Computed values

The Au$_{\mathrm{Si}}$ defect in β-SiC (charge state 0, 3 unpaired spins) was studied in HSE (remark: from a small supercell, whose images affect the defect strongly), where its Au self-force constant (same in all directions) equals 13.2 eV/Å².